Computed values

## Al2ScB3N6 (P31m, trigonal)
PBEsol results
static permittivity: 15.1

## Tl2KCsSe4 (I422, tetragonal)
PBEsol results
remark: doubtful
static permittivity: 12.5

## Na2PbI4 (Cmmm)
PBEsol results
static permittivity: 10.1

## Ga4AgCu3O8 (R-3m, rhombohedral)
PBEsol results
remark: doubtful
static permittivity: 11.0

## AcKCl4 (P4/mmm, tetragonal)
PBEsol results
static permittivity: 7.7

## Al3InP3Sb (Pm, monoclinic)
PBEsol results
remark: doubtful
static permittivity: 12.5

## In3AlO4 (Amm2, orthorhombic)
SG4 results
remark: doubtful
static permittivity: 10.5

## Mg4TeS3 (Amm2, orthorhombic)
PBEsol results
static permittivity: 7.3